## Mn_Si at the (113) twin boundary in C54 TiSi2, substituting for Si 2.1 Å from the boundary plane, one solute atom per 0.72 nm², with a the shortest axis and c the longest
r²SCAN results
remark: not checked against measurements
segregation energy from a substitutional site in bulk TiSi2 (negative if bound): -0.65 eV

## Ru substituting for Si at the coincidence interface of C54 TiSi2(001) with Si-terminated 3C-SiC(111), substituting on the most open Si site, one solute atom per 0.59 nm², matched at 3:7 surface cells, rotated by 10.7°, SiC strained by 1.6% and 1%, with a the shortest axis and c the longest
r²SCAN results
remark: not checked against measurements; an idealized interface, with no sites tried inside the SiC
segregation energy from a substitutional site in bulk TiSi2 (negative if bound): -3.40 eV

## S replacing Si at the N-terminated wurtzite AlN(000-1)/C54 TiSi2(001) coincidence interface, substituting on the most compressed Si site, one solute atom per 0.79 nm², matched at 4:9 surface cells, rotated by 0.1°, AlN strained by 2.5% and 1.9%, with a the shortest axis and c the longest
r²SCAN results
remark: not checked against measurements; an idealized interface, with no sites tried inside the AlN
segregation energy from a substitutional site in bulk TiSi2 (negative if bound): -0.28 eV

## Ru substituting for Ti at the coincidence interface of C54 TiSi2(001) with bcc Ta(110), one solute atom per 1.18 nm², matched at 6:15 surface cells, rotated by 10.7°, Ta strained by 1.6% and 0.2%, with a the shortest axis and c the longest
GGA-PBEsol results
remark: not checked against measurements; an idealized interface, with no sites tried inside the Ta
segregation energy from a substitutional site in bulk TiSi2 (negative if bound) (most stable site): -0.76 eV

## Ru substituting for Si at the coincidence interface of C54 TiSi2(001) with Ru(0001), one solute atom per 0.79 nm², matched at 1:3 surface cells, rotated by 29.9°, Ru strained by 2% and 1.4%, with a the shortest axis and c the longest
GGA-PBEsol results
remark: not checked against measurements; an idealized interface, with no sites tried inside the Ru
segregation energy from a substitutional site in bulk TiSi2 (negative if bound) (most stable site): -0.93 eV